Computed values

Within PET-MAD-S 1.6 (machine-learned potential), W2TiSi2C5 in R3m (+3% uniaxial strain along [0001]) is found to have a lowest zone-center optical phonon frequency (negative if imaginary) of 57.65 1/cm.
Within PET-OMat-S (machine-learned potential), Al2Sn2Se3S in Fmm2 (-1.5% uniaxial strain along [010]) is found to have a lowest zone-center optical phonon frequency (negative if imaginary) of 41.47 1/cm.
C38-type MnAlGe (-1% uniaxial strain along [001]) was studied in GGA-PBEsol, where its lowest zone-center optical phonon frequency (negative if imaginary) equals 124.6 1/cm.
Within r²SCAN, KTaO3 in Pm-3m (+3.6% shear strain between [001] and [110]) (remark: doubtful: two programs disagree under PBEsol) is found to have a lowest zone-center optical phonon frequency (negative if imaginary) of -54.47 1/cm.